Simulation summary

Calculations on an O atom (bonded to 2 In and 1 Zn; to 3 In and 1 Zn without the defect; 2.66 Å from the defect) at an O vacancy holding one H (charge +1; as H on metal; the missing O was bonded to 4 In; nearest metals In at 2.2 Å, In at 2.3 Å, In at 2.5 Å, In at 2.5 Å and Ga at 3.5 Å) in amorphous InGaZnO4 of low density (5.53 g/cm³) with r²SCAN (remark: such values missed their lab check; a learned potential made the glass) yield a NQCC C_Q for ¹⁷O of 4.61 MHz and an EFG tensor asymmetry of 0.55.